Computed values

Formula & Symmetry & Method & Remark & Result \\
\hline
cubic Pt3Mo & Pm-3m & PBEsol & - & bulk modulus 278 GPa \\
SrAg2Al3 & P6/mmm & PBEsol & without LO-TO splitting & highest zone-center phonon frequency 355 cm⁻¹ \\